Crystal  System  Theory  Remark  Specific resistance added to the clean boundary's [fΩ m²]  Specific resistance [fΩ m²]  Mean electron reflection probability [%]  Landauer conductance per area [×10¹⁵ S/m²]
N at the Σ3 (112)[1-10] symmetric tilt grain boundary (coherent twin) in bcc W  interstitial, 8.13 solute atoms per nm²  LAK + Landauer transport  the same calculation in r2SCAN missed its lab check on pure metals' clean boundaries; may not be converged  0.28  1.38  50.3  0.3635